Calculated properties

The Sr_Hf–Li_i pair in monoclinic hafnium oxide (charge 0, spin 1/2, about C1 symmetry, nucleus: Hf with 7 O at 1.96 to 2.26 Å, 2.26 Å from the atom with the most spin) was studied in r2SCAN on HSE06 geometries (remark: this charge is never the stable one), where its Voronoi spin population of the atom equals -0.011 electrons.